Relaxed structures from a DFT study of SiH2I2 adsorbed on Co/Si-terminated CoSi(100) precovered with 1.3 iPr-amd per nm²

They can include metastable forms and reference structures, such as a clean host or a free molecule. Learned potentials proposed many of the starting structures, and made any amorphous part.

A slab (C16Co64H36I2N4Si65), relaxed in rev-vdW-DF2 with the first 64 atoms held:
187
Lattice="12.4992 0 0 0 12.4992 0 0 0 30" pbc="T T F"
Co 0 2.219 6
Co 6.25 2.219 6
Co 3.125 5.344 6
Co 9.374 5.344 6
Co 0 8.469 6
Co 6.25 8.469 6
Co 3.125 11.594 6
Co 9.374 11.594 6
Si 0.983 0 6.055
Si 7.232 0 6.055
Si 4.107 3.125 6.055
Si 10.357 3.125 6.055
Si 0.983 6.25 6.055
Si 7.232 6.25 6.055
Si 4.107 9.374 6.055
Si 10.357 9.374 6.055
Si 4.687 0.58 6.874
Si 10.937 0.58 6.874
Co 2.468 1.562 6.929
Co 8.718 1.562 6.929
Si 1.562 3.704 6.874
Si 7.812 3.704 6.874
Co 5.593 4.687 6.929
Co 11.842 4.687 6.929
Si 4.687 6.829 6.874
Si 10.937 6.829 6.874
Co 2.468 7.812 6.929
Co 8.718 7.812 6.929
Si 1.562 9.954 6.874
Si 7.812 9.954 6.874
Co 5.593 10.937 6.929
Co 11.842 10.937 6.929
Co 4.687 2.468 8.21
Co 10.937 2.468 8.21
Co 1.562 5.593 8.21
Co 7.812 5.593 8.21
Co 4.687 8.718 8.21
Co 10.937 8.718 8.21
Co 1.562 11.842 8.21
Co 7.812 11.842 8.21
Si 0.58 1.562 8.264
Si 6.829 1.562 8.264
Si 3.704 4.687 8.264
Si 9.954 4.687 8.264
Si 0.58 7.812 8.264
Si 6.829 7.812 8.264
Si 3.704 10.937 8.264
Si 9.954 10.937 8.264
Co 5.344 0 9.139
Co 11.594 0 9.139
Si 3.125 0.983 9.084
Si 9.374 0.983 9.084
Co 2.219 3.125 9.139
Co 8.469 3.125 9.139
Si 0 4.107 9.084
Si 6.25 4.107 9.084
Co 5.344 6.25 9.139
Co 11.594 6.25 9.139
Si 3.125 7.232 9.084
Si 9.374 7.232 9.084
Co 2.219 9.374 9.139
Co 8.469 9.374 9.139
Si 0 10.357 9.084
Si 6.25 10.357 9.084
Co 0.013 2.215 10.427
Co 6.261 2.223 10.426
Co 3.141 5.348 10.425
Co 9.387 5.337 10.421
Co 0.013 8.464 10.426
Co 6.261 8.473 10.426
Co 3.141 11.597 10.425
Co 9.387 11.587 10.421
Si 0.99 0 10.495
Si 4.107 3.122 10.496
Si 10.359 3.122 10.491
Si 0.99 6.249 10.494
Si 7.231 6.245 10.483
Si 4.107 9.372 10.495
Si 10.359 9.372 10.491
Si 7.231 12.494 10.483
Si 4.703 0.564 11.333
Si 10.94 0.568 11.3
Co 2.493 1.525 11.334
Co 8.733 1.522 11.302
Si 1.572 3.708 11.286
Si 7.825 3.685 11.297
Co 5.593 4.689 11.343
Co 11.86 4.666 11.303
Si 4.703 6.813 11.333
Si 10.94 6.818 11.3
Co 2.493 7.774 11.334
Co 8.733 7.772 11.303
Si 7.825 9.935 11.297
Si 1.571 9.958 11.286
Co 5.593 10.938 11.343
Co 11.86 10.915 11.303
Co 4.702 2.465 12.605
Co 10.977 2.491 12.61
Co 1.627 5.635 12.62
Co 7.857 5.591 12.593
Co 4.702 8.714 12.604
Co 10.977 8.741 12.611
Co 7.857 11.84 12.593
Co 1.628 11.885 12.621
Si 6.834 1.513 12.805
Si 0.603 1.553 12.798
Si 0.603 7.803 12.799
Si 6.834 7.763 12.806
Si 3.739 4.689 12.859
Si 9.979 4.661 12.854
Si 3.74 10.939 12.86
Si 9.979 10.91 12.854
Co 8.454 3.047 13.399
Co 2.212 3.102 13.352
Si 6.333 4.003 13.45
Si 0.102 4.08 13.444
Co 11.587 6.2 13.405
Co 8.454 9.296 13.4
Co 2.213 9.353 13.351
Si 0.102 10.33 13.445
Co 11.587 12.45 13.404
Si 9.472 0.93 13.461
Si 9.472 7.18 13.462
Si 6.334 10.252 13.45
Si 3.249 0.93 13.627
Co 5.371 6.14 13.563
Si 3.247 7.18 13.624
Co 5.374 12.389 13.563
H 1.144 1.241 15.235
H 1.138 7.504 15.228
H 7.31 5.951 15.301
H 7.321 12.198 15.301
N 5.349 0.195 15.475
N 3.126 0.842 15.457
N 5.34 6.448 15.475
N 3.117 7.091 15.454
C 4.284 0.619 16.139
C 1.822 1.138 16.101
H 7.295 2.016 16.097
C 6.649 6.194 16.146
C 4.274 6.871 16.139
C 1.813 7.394 16.095
H 7.28 8.266 16.103
C 6.661 12.443 16.146
H 2.269 3.259 16.225
H 1.176 5.336 16.223
H 2.296 9.507 16.234
H 1.214 11.57 16.243
H 6.148 4.109 16.456
H 6.163 10.357 16.462
C 7.319 1.165 16.795
C 1.745 2.49 16.818
C 7.309 7.413 16.798
C 1.745 8.747 16.812
H 0.689 2.795 16.897
C 1.227 6.217 16.877
H 0.694 9.07 16.871
C 1.244 12.459 16.887
H 8.379 0.928 16.985
C 6.633 4.929 17.01
H 8.37 7.173 16.979
C 6.645 11.18 17.013
H 0.209 0.199 17.179
H 7.668 4.621 17.227
H 0.2 6.468 17.187
H 7.681 10.875 17.235
C 4.333 0.957 17.609
C 4.319 7.206 17.61
H 6.871 1.479 17.747
H 4.524 2.036 17.726
H 4.515 8.284 17.73
H 2.168 2.484 17.832
H 1.79 5.947 17.782
H 6.867 7.722 17.755
H 2.144 8.729 17.836
H 1.8 12.206 17.802
H 6.11 5.047 17.97
H 6.12 11.299 17.973
H 5.124 0.415 18.128
H 3.386 0.733 18.105
H 5.104 6.659 18.132
H 3.369 6.989 18.104
I 10.483 8.625 19.305
I 1.094 6.858 21.225
Si 11.79 8.517 21.38
H 12.413 9.847 21.618
H 10.886 8.131 22.497
